crystal  space group  system  functional  remark  result
HfSiO₄  I4₁/amd, tetragonal  point defect Al_Si, charge -1, atom: O with 1 Al at 1.72 Å and 2 Hf at 2.03 to 2.18 Å, 1.7 Å from the defect  r2SCAN ΔSCF  such values missed their lab check  core-level O 1s binding-energy shift (relative to the perfect crystal) -1.24 eV; initial-state part of the O 1s shift (relative to the perfect crystal) -1.10 eV; final-state (screening) part of the O 1s shift (relative to the perfect crystal) -0.14 eV
amorphous 1:1:2 indium-gallium-zinc oxide  -  O atom (of a hydroxyl; neighbours Ga at 1.88 Å (which has 4 O), Zn at 2.03 Å (3 O), In at 2.30 Å (6 O); H at 1.033 Å; 1.03 Å from the defect) at interstitial H (charge -1; as a hydroxyl; nearest metals Ga at 2.3 Å, Zn at 2.4 Å, Zn at 2.5 Å, Ga at 2.6 Å and In at 2.8 Å)  HSE06 ΔSCF on r2SCAN geometries  a learned potential made the glass; metals trap two of the electrons, and in HSE06 such forms are almost never as stable as charge +1; includes a lasting rearrangement of the glass; without the cell's charged background, about 0.2 eV higher per unit of positive charge  core-level O 1s binding-energy shift (relative to its element's mean in the defect-free film) 1.53 eV
InGaZnO₄ quenched into the amorphous state at 270 K ps⁻¹  -  O atom (neighbours Zn at 1.91 Å (which has 4 O), Ga at 1.97 Å (5 O), In at 2.10 Å (5 O); 3.74 Å from the defect) at an O vacancy holding one H (charge -1; as H on metal; the missing O was bonded to 2 In and 2 Ga; nearest metals Ga at 2.1 Å, In at 2.4 Å, Ga at 2.4 Å, In at 2.8 Å and In at 3.2 Å)  r2SCAN ΔSCF  not checked against measurements; a learned potential made the glass; it may ionize in a larger cell; metals trap two of the electrons, and in HSE06 such forms are almost never as stable as charge +1; includes a lasting rearrangement of the glass; without the cell's charged background, about 0.2 eV higher per unit of positive charge  core-level O 1s binding-energy shift (relative to its element's mean in the defect-free film) -0.58 eV
amorphous 2:2:1 indium-gallium-zinc oxide  -  O atom (neighbours Zn at 1.94 Å (which has 4 O), Ga at 1.98 Å (5 O), Ga at 2.00 Å (5 O), In at 2.36 Å (6 O)), quenched sample no. 4, free of defects  HSE06 ΔSCF on r2SCAN geometries  not checked against measurements; a learned potential made the glass  core-level O 1s binding-energy shift (relative to its element's mean in the defect-free film) 0.33 eV